{"compound": "Sc3Pd2Bi3", "space_group": "P3m1", "system": "element: Pd", "method": "r²SCAN", "average screening contribution to the Pd 3d5/2 shift [eV]": 0.95}